Within r2SCAN, orthorhombic Pb₃F₅I [Cmc2₁] (+1.2% shear strain between [010] and [100]) (remark: doubtful) is found to have an average electron effective mass of 0.91 m_e.